Simulation summary

hcp cobalt(0001) surface, 9.9 Å film by r2SCAN -> density of states within about 0.2 eV of the Fermi level 0.816 states/eV per atom, spin polarisation near the Fermi level -68.38 %, largest spin moment on one atom 1.975 μB, orbital moment of the most magnetic element 0.085 μB